Calculated properties

crystal  symmetry  method  fraction of the bulk semilocal band gap retained at the surface [%]
Rb2PtI4Cl2  I4/mmm  derived from a search for surface states (r2SCAN)  98
BaMg2BiSb  P3m1  derived from a search for surface states (r2SCAN)  100